DFT results

| Compound | Symmetry | Functional | Result |
|---|---|---|---|
| monoclinic MgAu3In | Cm | r²SCAN | interband ε2 (0.5 eV) 41; interband ε2 (0.75 eV) 58; interband ε2 (1 eV) 54; interband ε2 (1.25 eV) 49; interband ε2 (1.5 eV) 40; interband ε2 (2 eV) 22 |
| monoclinic Y2RhZn3 | Cm | r²SCAN | interband ε2 (3 eV) 11; interband ε2 (5 eV) 5.1 |
| rhombohedral Rh3In2Sn2 | R-3m | r²SCAN | interband ε2 (0.5 eV) 31; interband ε2 (0.75 eV) 31; interband ε2 (1 eV) 31; interband ε2 (1.25 eV) 35; interband ε2 (1.5 eV) 26; interband ε2 (2 eV) 15 |
| Sc3MgCo2 | P4/mmm | r²SCAN | interband ε2 (0.5 eV) 24; interband ε2 (0.75 eV) 22; interband ε2 (1 eV) 28; interband ε2 (1.25 eV) 19; interband ε2 (1.5 eV) 19; interband ε2 (2 eV) 16 |
| tetragonal CeZn2Ga2 | I4/mmm | r²SCAN | interband ε2 (0.5 eV) 36; interband ε2 (0.75 eV) 46; interband ε2 (1 eV) 38; interband ε2 (1.25 eV) 28; interband ε2 (1.5 eV) 26; interband ε2 (2 eV) 25 |
| monoclinic Pt3AuB | C2/m | r²SCAN | interband ε2 (0.5 eV) 79; interband ε2 (0.75 eV) 50; interband ε2 (1 eV) 41; interband ε2 (1.25 eV) 26; interband ε2 (1.5 eV) 20; interband ε2 (2 eV) 15 |
| orthorhombic PtSi (platinum silicide) | Cmcm | r²SCAN | interband ε2 (0.5 eV) 17; interband ε2 (0.75 eV) 16; interband ε2 (1 eV) 17; interband ε2 (1.25 eV) 27; interband ε2 (1.5 eV) 25; interband ε2 (2 eV) 16 |
| tetragonal Sc2MnPd | P4/mmm | r²SCAN | interband ε2 (0.5 eV) 30; interband ε2 (0.75 eV) 17; interband ε2 (1 eV) 19; interband ε2 (1.25 eV) 18; interband ε2 (1.5 eV) 17; interband ε2 (2 eV) 8.6 |
| CaAu5In2 | Immm | r²SCAN | interband ε2 (3 eV) 5.8; interband ε2 (5 eV) 4.0 |
| rhombohedral Ta2VCr3 | R-3m | r²SCAN | interband ε2 (3 eV) 20; interband ε2 (5 eV) 12 |
| rhombohedral BaAu6Ga | R-3m | r²SCAN | interband ε2 (3 eV) 9.0; interband ε2 (5 eV) 4.7 |
| trigonal ZrMn2C2 | P-3m1 | r²SCAN | interband ε2 (3 eV) 11; interband ε2 (5 eV) 15 |
| NaLaCu2P2 | P-3m1 | r²SCAN | interband ε2 (3 eV) 9.7; interband ε2 (5 eV) 6.2 |
| tetragonal La2MgSnN | P4/mmm | r²SCAN | interband ε2 (0.5 eV) 24; interband ε2 (0.75 eV) 11; interband ε2 (1 eV) 7.6; interband ε2 (1.25 eV) 7.2; interband ε2 (1.5 eV) 12; interband ε2 (2 eV) 14 |
| hexagonal Sc2Ru3Si | P63/mmc | r²SCAN | interband ε2 (0.5 eV) 103; interband ε2 (0.75 eV) 61; interband ε2 (1 eV) 54; interband ε2 (1.25 eV) 44; interband ε2 (1.5 eV) 32; interband ε2 (2 eV) 26 |
| monoclinic Pd4Au3Al2 | C2/m | r²SCAN | interband ε2 (3 eV) 8.5; interband ε2 (5 eV) 5.4 |
| luberoite (Pt5Se4) | - | r²SCAN | interband ε2 (0.5 eV) 74; interband ε2 (0.75 eV) 43; interband ε2 (1 eV) 32; interband ε2 (1.25 eV) 30; interband ε2 (1.5 eV) 26; interband ε2 (2 eV) 18 |
| Ba4Se3Br | I4/mmm | r2SCAN+rVV10 | interband ε2 (3 eV) 0.10; interband ε2 (5 eV) 3.4 |
| orthorhombic YMg4Ir | Pmma | r²SCAN | interband ε2 (0.5 eV) 61; interband ε2 (0.75 eV) 59; interband ε2 (1 eV) 44; interband ε2 (1.25 eV) 33; interband ε2 (1.5 eV) 24; interband ε2 (2 eV) 13 |
| tetragonal NdAgAs2 | P4/nmm | r²SCAN | interband ε2 (0.5 eV) 22; interband ε2 (0.75 eV) 12; interband ε2 (1 eV) 10; interband ε2 (1.25 eV) 10; interband ε2 (1.5 eV) 9.6; interband ε2 (2 eV) 12 |
| rhombohedral HgIn4SnS8 | R3m | r²SCAN | interband ε2 (0.5 eV) 0.91; interband ε2 (0.75 eV) 1.5; interband ε2 (1 eV) 1.2; interband ε2 (1.25 eV) 1.2; interband ε2 (1.5 eV) 1.6; interband ε2 (2 eV) 0.66 |
| Ti8N5 | P-4m2 | r²SCAN | interband ε2 (0.5 eV) 65; interband ε2 (0.75 eV) 51; interband ε2 (1 eV) 41; interband ε2 (1.25 eV) 33; interband ε2 (1.5 eV) 29; interband ε2 (2 eV) 17 |
| CrMn2Fe | P4/mmm | r²SCAN | interband ε2 (0.5 eV) 32; interband ε2 (0.75 eV) 38; interband ε2 (1 eV) 26; interband ε2 (1.25 eV) 18; interband ε2 (1.5 eV) 20; interband ε2 (2 eV) 22 |
| PdIn | Pm-3m | r²SCAN | interband ε2 (0.5 eV) 5.2; interband ε2 (0.75 eV) 1.6; interband ε2 (1 eV) 0.91; interband ε2 (1.25 eV) 1.3; interband ε2 (1.5 eV) 2.3; interband ε2 (2 eV) 5.0 |